Calculated properties

Calculations on CaB5C [P4mm] with PBEsol yield a mass per unit volume of 2.67 g/cm³ and a DOS at E_F of 0.12 per eV per atom. With HSE06, we obtain for tetragonal ordered KNa1.5Li0.5Sb [P-4m2] a calculated direct gap E_g^dir of 1.60 eV. Calculations on triclinic TiO(C4O4) [P1] with r2SCAN+rVV10 yield a calculated direct gap E_g^dir of 2.12 eV. Calculations on monoclinic ZnN4H8Cl2 [C2/m] with r2SCAN+D4 yield a mass per unit volume of 2.40 g/cm³. Calculations on trigonal PbNb2CCl2 [P-3m1] with r2SCAN+rVV10 yield a volume per atom of 20 Å^3/atom. Calculations on triclinic GaTeCl [P1] with an independent-particle absorption spectrum (r2SCAN+D4, shifted to HSE06's gap) yield an independent-particle electronic dielectric constant of 5.57, a spread in the absorption edge across light polarizations of 0.11 eV and a calculated absorption onset relative to the band gap of 0.22 eV. With r2SCAN+rVV10, we obtain for Cs2Se [Fm-3m] an E_form of -1.3 eV atom⁻¹. With PBE, we obtain for tetragonal Ti2FeC [I4mm] (wavelength: 450, thickness: 10) a 450 nm reflectivity of 57 %, a localised surface plasmon Q factor (−ε_1/ε_2) for 450 nm light of 0.09, a L* of 82, an a* of 0.00, a CIELAB yellow-blue coordinate b* of 2 and a C*_ab of 2. Calculations on tetragonal LiSc4Se5 [I4/m] with r2SCAN+rVV10 yield a mass per unit volume of 4.83 g/cm³, an E_compound − E_competing phases of 3 meV per atom, an atomisation energy per atom of 5.06 eV atom⁻¹ and a DOS at E_F of 0.38 per eV per atom. With r2SCAN+rVV10, we obtain for hexagonal NaHgSb [P6_3/mmc] a mass per unit volume of 6.77 g/cm³, an E_compound − E_competing phases of 57 meV per atom, an atomisation energy per atom of 1.84 eV atom⁻¹ and a DOS at E_F of 0.038 per eV per atom. With r2SCAN+rVV10, from the Fermi surface, we obtain for orthorhombic Y2Ga3Ge3 [Amm2] an average Drude plasma frequency of 5.07 eV. Calculations on Cs2Pb2Te3 [R32] with r2SCAN yield an E_form of -0.7 eV atom⁻¹.